Simulation summary

According to transition-state theory on r2SCAN+rVV10, MoO2Cl2 adsorbed on aminated monoclinic HfO2(001), with 3.8 bridging NH2 and 3.8 bridging OH per nm² (1.06 nm² cell, gas at 10 Pa) (remark: not checked against measurements; the slab has a lower form) has a log10 of the equilibrium fractional coverage by the intact molecule, ignoring reactions (250 °C) of 0.0.
At the transition-state theory on rev-vdW-DF2//r2SCAN+rVV10 level, the reaction HfCl4 → HfCl3* + Cl* at a full inhibitor layer of CF3C2H4SH (bound by CF3C2H4SH → C3H4SF3* + ½ H2; 6.1 per nm²), less one molecule per cell, on bare Cu(111) surface (in-plane cell area 1.48 nm², pressure of the gas 10 Pa) (remark: not checked against measurements; the inhibitors move aside, over an unknown barrier; the product can fall back, so it assumes a further step that takes 1 s; the reference layer relaxed to a lower form; the top may be a constrained point on the way into the layer; with estimated vibrations) shows a log10 of the net rate per site in s⁻¹, ignoring competing reactions (150 °C) of -27.7, a log10 of the net rate per site in s⁻¹, ignoring competing reactions (250 °C) of -24.7 and a log10 of the net rate per site in s⁻¹, ignoring competing reactions (350 °C) of -22.7.
At the transition-state theory on optB88-vdW//r2SCAN+rVV10 level, the reaction Ru(EtCp)2 → C14H17Ru* + H* (by C-H scission, on the surface's metal atoms; Ru(EtCp)2 = bis(ethylcyclopentadienyl)ruthenium) at a full inhibitor layer of octylphosphonic acid (bound by OctPO3H2 → PC8H18O3* + ½ H2; 5.0 per nm²) on pristine (100) surface of TiN (in-plane cell area 1.78 nm², pressure of the gas 10 Pa) (remark: not checked against measurements; from a constrained structure, not a true saddle; with estimated vibrations) shows a log10 of the reaction probability per collision (250 °C) of -30.5.
At the transition-state theory on rev-vdW-DF2//r2SCAN+rVV10 level, dicarbonyl(cyclopentadienyl)cobalt adsorbed on a full inhibitor layer of acetic acid (bound by AcOH + OH* → C2H3O2* + H2O; 3.4 per nm²), less one molecule per cell, on amorphous SiO₂ surface with an OH density of 4.1 nm⁻² (in-plane cell area 1.45 nm², pressure of the gas 10 Pa) (remark: not checked against measurements; one patch of a glass that a learned potential made; the slab has a lower form; with estimated vibrations) shows a log10 of the equilibrium fractional coverage by the intact molecule, ignoring reactions (250 °C) of -8.1.